First-principles data

According to r2SCAN+D3(BJ), a sheet of WSSe (space group Cm) (1 layer) has a mean electron effective mass of 0.31 m_e.

At the PBE+D3 level, a two-dimensional crystal of Sn3ZnO4 (space group No. 38) (1-layer slab) shows a mean electron effective mass of 0.66 m_e.

At the DFT (PBEsol) level, Sc4AlInN6 (space group Pm) (remark: doubtful) shows a mean electron effective mass of 0.38 m_e.

At the DFT (PBEsol) level, Mg3Cd2Be2ZnS8 (space group P2) shows a mean electron effective mass of 0.23 m_e.

At the DFT-LDA level, Pb2TiSnO6 (space group No. 38) shows a mean electron effective mass of 0.42 m_e.

At the DFT-LDA level, BaSr2Ti3O9 (space group No. 164) shows a mean electron effective mass of 0.53 m_e.

At the DFT (PBE) level, a two-dimensional crystal of ordered GaTe0.5Se0.5 (space group No. 160) (3-layer slab) shows a mean electron effective mass of 0.14 m_e.

At the DFT (PBEsol) level, ZrSnS4 (space group No. 74) (remark: doubtful: the result may have an error that comes from the set-up or the analysis) shows a mean electron effective mass of 0.29 m_e.

According to DFT (PBEsol), Mg3CdH5F3 (space group No. 38) has a mean electron effective mass of 0.48 m_e.

According to r2SCAN+D4, Bi8O8TeSe3 (space group No. 12) has a mean electron effective mass of 0.18 m_e.

According to revTPSS, a two-dimensional crystal of ScGe2SbS5 (space group No. 156) (1-layer slab) has a mean electron effective mass of 0.97 m_e.

According to vdW-DF-cx, HfZrGe2O8 (space group No. 89) (remark: doubtful) has a mean electron effective mass of 1.38 m_e.

According to DFT (PBE), Sc2InAlO6 (space group No. 8) has a mean electron effective mass of 0.41 m_e.

At the rev-vdW-DF2 level, a two-dimensional crystal of α-SnSe (space group No. 62) (1-layer slab) (remark: doubtful) shows a mean electron effective mass of 0.12 m_e.

At the r2SCAN+D3(BJ) level, Be2Br3Cl (space group Cm) shows a mean electron effective mass of 0.56 m_e.

According to r2SCAN+rVV10, SnGeS2Se2 (space group Pm) has a mean electron effective mass of 0.41 m_e.